Simulation summary

1. yellow thallium iodide: HSE06+D3 net magnetic moment μ 0.00 μB/atom